DFT results

Q: What does r2SCAN give for a (010) slab of V2AlTiC4 (C2/m, No. 12) (t_film = 4.4 Å) (remark: doubtful: the cells may differ in a second way, such as a distortion that only some of them made, so their differences needn't come from the stated change)?
A: The surface energy σ is 3.3 J/m^2.

Q: What does PBEsol give for a neutral selenium monovacancy (V_Se) (site 5 of 5) in Zn5CdSSe5 (P3m1, No. 156) (36-atom supercell, elemental reference states)?
A: The defect formation enthalpy ΔHf is 3.3 eV.

Task: estimate the HSE06 result for a (010) slab of Sc6SiSe3S2 (C2/m, No. 12) (t_film = 11.2 Å).
Answer: density of states N(E) averaged over approximately EF ± 0.2 eV 0.454 states/eV per atom

Task: estimate the LDA result for a sheet of InGeS3.
Answer: EA 4.8 eV

Q: What does HSE06 give for neutral antisite phosphorus on the arsenic sublattice (P_As) (site 2 of 4) in Ga6PAs4Sb (Cm, No. 8) (36-atom host supercell)?
A: The calculated widest DOS gap near the Fermi level EF is 0.889 eV and the calculated HOMO-LUMO energy gap ΔEHL is 0.889 eV.

Task: estimate the optB88-vdW result for Hg3AgNb6 (Amm2, No. 38).
Answer: calculated electronic band gap 0.0 eV

Task: estimate the SOGGA result for a magnesium-on-silver substitution (Mg_Ag) (4-fold site) in Bi4InAg3Sr2 (C222, No. 21) (1/9 substitution) (remark: doubtful: it includes the strain energy of another functional's geometry).
Answer: substitution energy E_sub -0.3 eV

Task: estimate the HSE06 result for Si substituting for Al (site 3 of 3) in Ca2Pd3Al4Ge (P-4m2) (5% Si).
Answer: density of states N(E) averaged over approximately EF ± 0.4 eV 0.374 states/eV per atom

Q: What does BEEF-vdW give for a neutral Si-on-Ni antisite (4-fold site) in La2RuNi3Si4 (P-4m2) (30-atom cell)?
A: The density of states N(E) averaged over approximately EF ± 0.4 eV is 0.536 states/eV per atom.

Q: What does r2SCAN give for ScNa2SbS4 (P2/m, No. 10)?
A: The Hill-averaged shear modulus GH is 34.17 GPa, the Hill Young's modulus EH is 84.09 GPa, the Poisson's ratio (Hill) is 0.230, the polycrystalline longitudinal sound velocity is 5.441 km s⁻¹, the polycrystalline transverse sound velocity is 3.220 km s⁻¹ and the Debye temperature from elastic constants is 382.1 K.

Task: estimate the r2SCAN+rVV10+SOC result for a sheet of ZrPt2Se4Te2 (Cm) (2 layers).
Answer: density of states N(E) averaged over approximately EF ± 0.2 eV 0.155 states/eV per atom

Q: What does HSE06 give for Al substituting for Mo in MoP2 (Cmc21) (1 in 12)?
A: The density of states N(E) averaged over approximately EF ± 0.4 eV is 0.129 states/eV per atom.

Q: What does HSE06 give for HfZr2TiS4O4 (C2) (remark: doubtful: the cell and its end members may not have kept one structure)?
A: The ΔE_mix vs. C222 HfZr2TiO8 and C222 HfZr2TiS8 is 205.8 meV per atom.

Q: What does optB88-vdW give for Sb substituting for Se in stannite Cu2CdGeSe4 (I-42m) (1 in 16) (remark: doubtful: it includes the strain energy of another functional's geometry)?
A: The substitution energy E_sub is 1.2 eV.

Q: What does HSE06 give for ZnLa2Ca (P4mm, No. 99)?
A: The density of states N(E) averaged over approximately EF ± 0.2 eV is 1.016 states/eV per atom and the Fermi velocity averaged over the Fermi surface is 3.215 10⁵ m/s.

Task: estimate the HSE06 result for a (010) slab of Mo3V2Ta3 (Immm, No. 71) (t_film = 4.5 Å).
Answer: calculated electronic band gap 0.0 eV